Computed values

(110) B2 AgSc surface, 9.7 Å thick | r2SCAN+rVV10 (remark: doubtful: it includes the strain energy of another functional's geometry) | surface energy σ: 1.4 J/m²
cubic NiP2 (Pa-3), (001) surface, 13.5 Å film | r2SCAN meta-GGA (remark: doubtful: it includes the strain energy of another functional's geometry) | surface energy σ: 1.2 J/m²
Cs2SnCl6 (Fm-3m), (111) surface, 17.3 Å film | PET-MAD-S 1.6 (machine-learned potential) | surface energy σ: 0.1 J/m²
(11-20) CCaFKO3 surface (P-6m2), 12.9 Å thick | MACE-MPA-0 (machine-learned potential) | surface energy σ: 0.5 J/m²
(11-20) thallium bismuth diselenide surface (R-3m), 4.3 Å thick | MACE-MPA-0 (machine-learned potential) | surface energy σ: 0.2 J/m²
(100) thorium oxide selenide surface (P4/nmm), 10.0 Å thick | GGA-PBEsol | surface energy σ: 1.2 J/m²
Ni2Si (Pnma), (010) surface, 3.7 Å film | GGA-PBEsol | surface energy σ: 2.2 J/m²
PdSe2 (Pa-3), (001) surface, 12.5 Å film | PBE+rVV10L (remark: doubtful: it includes the strain energy of another functional's geometry) | surface energy σ: 0.5 J/m²
L11 NiCu (R-3m), (11-20) surface, 6.2 Å film | r2SCAN meta-GGA (remark: doubtful: it includes the strain energy of another functional's geometry) | surface energy σ: 2.2 J/m²
(11-20) CGe3 surface (P63mc), 9.1 Å thick | GGA-PBE | surface energy σ: 0.5 J/m²
(100) MoSi4W surface (C2/m), 7.8 Å thick | GGA-PBE (remark: doubtful: it includes the strain energy of another functional's geometry) | surface energy σ: 2.4 J/m²
(11-20) rhombohedral elemental bismuth surface, 4.6 Å thick | DFT-LDA (remark: doubtful: it includes the strain energy of another functional's geometry) | surface energy σ: 0.4 J/m²; vs measured: Bi (phase not stated): mean surface energy = 0.521 J/m² (512 K, in vacuum or argon)
(110) fcc calcium metal surface (Fm-3m), 9.6 Å thick | GGA-PBEsol | surface energy σ: 0.6 J/m²
AgTaS3 (Cmcm), (110) surface, 9.9 Å film | PET-OMat-S (machine-learned potential) | surface energy σ: 0.7 J/m²
stishovite (silicon dioxide), (001)-oriented surface, 6.7 Å thick | MACE-MPA-0+D3(BJ) (machine-learned potential) | surface energy σ: 3.1 J/m²; vs measured: SiO2 (amorphous): mean surface energy = 0.259 J/m² (296 K, surface enthalpy, dried precipitated silica gel, heat of solution calorimetry)
(100) Al4CuPt surface (I422), 9.2 Å thick | GGA-PBE | surface energy σ: 1.3 J/m²